Computed values

* Hf<sub>3</sub>SiO<sub>8</sub> [Cmmm], Pmmm order: r2SCAN heat of formation -3.54 eV per atom
* Ba<sub>2</sub>ScTaO<sub>6</sub> [P4/mmm]: WC (remark: doubtful: it includes the strain energy of another functional's geometry) heat of formation -3.23 eV per atom